First-principles data

## surface reaction CH$_{2}$C(C)CH* + O* ⟶ CHC(C)CH* + OH* on the Mo(111) slab
optB88-vdW//rev-vdW-DF2 results
remark: the same calculation in rev-vdW-DF2 missed its lab check
activation barrier from the separately adsorbed reactants: 1.61 eV

## surface reaction CH$_{3}$C(O)NCH* + O* ⟶ CH$_{3}$C(O)NC* + OH* on the Ru(0001) slab
RPBE//rev-vdW-DF2 results
activation barrier from the separately adsorbed reactants: 1.68 eV

## reaction Ir(acac)(CO)2* + H* → Ir(CO)2* + Hacac* on Ir(111), Hacac: acetylacetone (enol), acac: acetylacetonate
RPBE//rev-vdW-DF2 results
remark: the saddle is only one stage's, and another may be higher; DFT didn't follow the whole path; the saddle is mainly another motion than the bond's breaking
activation barrier from the separately adsorbed reactants: 1.98 eV

## the reaction WCl6* + SiH3* → WCl5* + SiH3Cl* on W(110)
optB88-vdW//rev-vdW-DF2 results
remark: the same calculation in rev-vdW-DF2 missed its lab check; close to its periodic image, so may depend on the cell's size; only an estimate, as no saddle converged; further bonds break past the saddle
activation barrier from the separately adsorbed reactants: 0.42 eV

## reaction of adsorbed Ta(CH$_{3}$) with adsorbed H to give adsorbed Ta and adsorbed CH$_{4}$ on the Si-terminated (10-12) surface of TaSi$_{2}$
r2SCAN+rVV10//rev-vdW-DF2 results
remark: the same calculation in rev-vdW-DF2 missed its lab check; the saddle is only one stage's, and another may be higher; DFT didn't follow the whole path
activation barrier from the separately adsorbed reactants: 1.06 eV

## the reaction Al(CH3CH(CH2)CH3)3I* + TaI4* → Al(CH3CH(CH2)CH3)2I* + Ta(CH3CH(CH2)CH3)I4* on Al-terminated Al3Ta(110)
r2SCAN+rVV10//rev-vdW-DF2 results
remark: the same calculation in rev-vdW-DF2 missed its lab check; a lower path, on which other bonds change too, may exist; further bonds break past the saddle
activation barrier from the separately adsorbed reactants: 2.46 eV

## Me-amd* + H$_{2}$O$_{2}$* → HMe-amd* + OOH* on the Cu(111) surface, HMe-amd: N,N'-dimethylacetamidine, Me-amd: N,N'-dimethylacetamidinate
r2SCAN+rVV10//rev-vdW-DF2 results
remark: the same calculation in rev-vdW-DF2 missed its lab check; a lower minimum lies just before the saddle; the top lies below the separated reactants or products
activation barrier from the separately adsorbed reactants: -0.13 eV

## surface reaction C$_{2}$H$_{2}$* + O* ⟶ CHC* + OH* on the Pt(111) slab
r2SCAN+rVV10//rev-vdW-DF2 results
remark: the same calculation in rev-vdW-DF2 missed its lab check
activation barrier from the separately adsorbed reactants: 1.57 eV